Compound  Symmetry  Functional  Remark  Energy of mixing from Si and Ge in the C2/m structure [meV/atom]
Si5Ge3  Cm  MS2  doubtful: it includes the strain energy of another functional's geometry  29.24